We ran r2SCAN+U on FeCrO3 (R-3) (at 300 K) and found that its lattice thermal conductivity along the a axis is 17 W/mK, its lattice thermal conductivity along the b axis is 17 W/mK and its κ_lat (c axis) is 16 W/mK.

When BaZnBe2(BO3)2F2 (P-3) is calculated with r²SCAN, the rms displacement of B along c at 298 K is 0.085 angstrom, the u_rms,⊥c(B, 298 K) is 0.062 angstrom, the rms displacement of O along c at 298 K is 0.105 angstrom, the u_rms,⊥c(O, 298 K) is 0.064 angstrom, the rms displacement of F along c at 298 K is 0.089 angstrom and the u_rms,⊥c(F, 298 K) is 0.094 angstrom.

When Cu2BeSnTe4 (I-4) (at 300 K) is calculated with r2SCAN+rVV10, the median mean free path of heat-carrying phonons is 130 nm, the median group velocity vg of the heat carriers is 1.9 km s⁻¹ and the thermal-conductivity-weighted median phonon lifetime is 59 ps.

When LaBiO3 (Pnma) (at 600 K) is calculated with r²SCAN, the frequency at which the normalised accumulated lattice thermal conductivity for 100 nm crystallites reaches 50% is 60 cm-1 and the frequency at which the normalised accumulated lattice thermal conductivity for 100 nm crystallites reaches 90% is 243 cm-1.

When free holes in HfMo2O8 (P-3m1) is calculated with HSE06 + SOC, the absolute Seebeck coefficient S(T = 900 K) at doping level N = 1e+18 cm⁻³ is 889 μV K⁻¹, the absolute Seebeck coefficient S(T = 900 K) at doping level N = 1e+19 cm⁻³ is 690 μV K⁻¹, the absolute Seebeck coefficient S(T = 900 K) at doping level N = 1e+20 cm⁻³ is 492 μV K⁻¹ and the absolute Seebeck coefficient S(T = 900 K) at doping level N = 1e+21 cm⁻³ is 295 μV K⁻¹.

When Na4FeO4 (P-1) is calculated with r2SCAN+U and HSE06, the high-frequency dielectric constant is 3.06, the phonon contribution to the static permittivity is 4.85, the refr. index is 1.75, the Δn is 0.162, the sub-bandgap reflectance is 0.074 and the αel is 11.5 Å³ per formula unit.

We ran r²SCAN on Mg2Al4Si5O18 (Cccm) and found that its maximum polar LO phonon wavenumber is 1240 cm-1.

We ran r²SCAN on YCuSc4S8 (R3m) and found that its high-frequency dielectric constant is 7.07, its phonon contribution to the static permittivity is 7.31, its refr. index is 2.66, its Δn is 0.015, its sub-bandgap reflectance is 0.206 and its αel is 48.9 Å³ per formula unit.

When holes in Y2ScN3 (P-3m1) is calculated with HSE06 + SOC, the absolute Seebeck coefficient S(T = 900 K) at doping level N = 1e+18 cm⁻³ is 574 μV K⁻¹, the absolute Seebeck coefficient S(T = 900 K) at doping level N = 1e+19 cm⁻³ is 461 μV K⁻¹, the absolute Seebeck coefficient S(T = 900 K) at doping level N = 1e+20 cm⁻³ is 271 μV K⁻¹ and the absolute Seebeck coefficient S(T = 900 K) at doping level N = 1e+21 cm⁻³ is 113 μV K⁻¹.

We ran HSE06 + SOC on conduction electrons in Sr3Ta6Si4O26 (P-62m) and found that its absolute Seebeck coefficient S(T = 300 K) at doping level N = 1e+18 cm⁻³ is -636 μV K⁻¹, its absolute Seebeck coefficient S(T = 300 K) at doping level N = 1e+19 cm⁻³ is -437 μV K⁻¹, its absolute Seebeck coefficient S(T = 300 K) at doping level N = 1e+20 cm⁻³ is -238 μV K⁻¹ and its absolute Seebeck coefficient S(T = 300 K) at doping level N = 1e+21 cm⁻³ is -35 μV K⁻¹.

We ran PBEsol on HSE06 bands + SOC on free holes in chalcopyrite MgGeP2 and found that its charge-carrier drift mobility μ at a temperature of 300 K is 330 cm²/Vs, its 300 K thermoelectric weighted mobility (μW) is 94 cm²/Vs, its carrier diffusion coefficient at 300 K is 8.5 cm²/s, its momentum relaxation time at 300 K is 88 fs, its percent of resistivity from LA and TA phonons (rounded to the nearest 5%) is 10 and its transport effective mass at 300 K is 0.47 mₑ.

When Na2Mg2FeH8 (Pbam) is calculated with r²SCAN, the electron–LO-phonon coupling constant αe is 3.08, the binding energy of the electron polaron is 208 meV, the hole Fröhlich parameter αh is 8.58 and the averaged LO-phonon energy ELO is 64 meV.

When Ba2Zn(BO3)2 (C2/m) is calculated with r²SCAN, the frequency of the strongest IR mode is 1192 cm-1, the maximum IR mode intensity is 2664 km/mol, the total infrared absorption intensity is 8195 km/mol and the maximum polar LO phonon wavenumber is 1331 cm-1.

When AgNb2F12 (P-1) is calculated with r2SCAN+rVV10, the magnetization M is 0.1 Bohr magnetons per atom.

We ran r²SCAN on YSc4O (Cmcm) and found that its Tc using a Morel–Anderson pseudopotential μ* of 0.10 is 1.2 K and its Tc using a Morel–Anderson pseudopotential μ* of 0.16 is 0.27 K.

We ran HSE06 + SOC on electrons in Cs2NaBiCl6 (Fm-3m) and found that its absolute Seebeck coefficient S(T = 600 K) at doping level N = 1e+18 cm⁻³ is -681 μV K⁻¹, its absolute Seebeck coefficient S(T = 600 K) at doping level N = 1e+19 cm⁻³ is -484 μV K⁻¹, its absolute Seebeck coefficient S(T = 600 K) at doping level N = 1e+20 cm⁻³ is -290 μV K⁻¹ and its absolute Seebeck coefficient S(T = 600 K) at doping level N = 1e+21 cm⁻³ is -113 μV K⁻¹.